r2SCAN meta-GGA predicts that Al₃O₄F in #9 has a shortest Al–O distance of 1.76 Å and a shortest Al–F distance of 1.87 Å.
r2SCAN meta-GGA predicts that Ti2Ni2PdPtAl2 in P-4m2 has a shortest Ni–Al distance of 2.61 Å, a shortest Pd–Al distance of 2.61 Å, a shortest Ti–Ni distance of 2.62 Å and a shortest Ti–Pt distance of 2.62 Å.
r2SCAN meta-GGA gives SrPtSn2Ge in I4mm a shortest Pt–Ge distance of 2.43 Å, a shortest Pt–Sn distance of 2.68 Å and a shortest Sr–Ge distance of 3.46 Å.
r2SCAN meta-GGA gives CuAu3Zn2 in Cmmm a shortest Cu–Au distance of 2.68 Å and a shortest Au–Zn distance of 2.69 Å.
r2SCAN meta-GGA gives TiGe in #62 a NN Ge–Ge separation of 2.57 Å and a shortest Ti–Ge distance of 2.57 Å.
r2SCAN meta-GGA gives Zn₅Al in #12 a NN Zn–Zn separation of 2.71 Å and a shortest Zn–Al distance of 2.73 Å.
r2SCAN meta-GGA gives PrAu₂Al₂ in #129 a shortest Au–Al distance of 2.51 Å and a shortest Pr–Al distance of 3.36 Å.
r2SCAN+U predicts that GdCrRuO₆ in #9 has a shortest Cr–O distance of 1.84 Å, a shortest Ru–O distance of 1.92 Å and a shortest Gd–O distance of 2.28 Å.